Simulation summary

crystal & symmetry & experimental value & theory & result \\
\hline
orthorhombic Ba$_{4}$CdZnAs$_{4}$ & I222, orthorhombic & - & r2SCAN+rVV10 & density 5.45 g/cm³; energy above competing phases 25 meV/atom; cohesive energy 3.56 eV/atom \\
LiH & Fm-3m & formation enthalpy = -21.61 kcal/mol (rock-salt, 298 K) & r2SCAN & formation energy -0.5 eV/atom \\
Sr2Nb2O7 & Ima2 & - & r2SCAN & electronic permittivity 4.59; lowest optical vibration at Γ 52 cm⁻¹; highest vibration at Γ, with the longitudinal shift 869 cm⁻¹; mean frequency of the polar vibrations 92 cm⁻¹; ions' part of the static permittivity 57.0 \\
NaLiMoO4 & Imma & - & PBEsol & formation energy -2.1 eV/atom \\
tetragonal LiB$_{3}$ & I$\bar{4}$m2, tetragonal & - & r2SCAN & magnetic moment 0.0 μB/atom \\
trigonal Tl$_{3}$VO$_{4}$ & P$\bar{3}$, trigonal & - & r2SCAN+rVV10 & formation energy -1.7 eV/atom \\
tetragonal ThSbTe & P4/nmm, tetragonal & - & r2SCAN+D4 & formation energy -1.2 eV/atom \\
orthorhombic Si$_{2}$PH & Pnma, orthorhombic & - & r2SCAN & calculated least direct gap 1.59 eV \\
orthorhombic SrCuH & Cmcm, orthorhombic & - & r2SCAN & density 4.26 g/cm³; energy above competing phases 136 meV/atom; cohesive energy 2.90 eV/atom; states at Fermi level 0.24 per eV per atom \\
orthorhombic CsLiHf$_{2}$S$_{5}$ & Cmcm, orthorhombic & - & r2SCAN+rVV10 & volume 25 Å³/atom \\
BaTaN2 & P4/nmm & - & r2SCAN+rVV10, from the Fermi surface & mean plasma frequency 3.41 eV \\
monoclinic ZrTe$_{2}$Se & P2$_{1}$/m, monoclinic & - & r2SCAN+D4 & reflectance at 633 nm 45 %; share of sunlight that a flat surface absorbs 58 % \\
rhombohedral LiHCl$_{2}$ & R$\bar{3}$m, rhombohedral & - & LDA & depth of absorption at 30.4 nm by TDDFT 339.0 nm; depth of absorption at 58.4 nm by TDDFT 12.0 nm; reflectance at 30.4 nm by TDDFT 0.24 %; reflectance at 58.4 nm by TDDFT 8.7 %; depth of absorption at 30.4 nm over that at 58.4 nm 28.1 \\
orthorhombic SbSeCl & Pnma, orthorhombic & - & r2SCAN+rVV10 & magnetic moment 0.0 μB/atom \\
monoclinic CuHS & P2/c, monoclinic & - & r2SCAN, of the electrons alone & birefringence 0.225; refractive index 2.354 \\
rhombohedral LiInHfBr$_{6}$ & R3, rhombohedral & - & r2SCAN & magnetic moment 0.0 μB/atom \\